DFT results

We ran r2SCAN meta-GGA on VWIr₂ (space group Cmmm, orthorhombic) and found that its R(450 nm) is 60 %, its R(550 nm) is 60 %, its R(633 nm) is 56 % and its R(650 nm) is 55 %.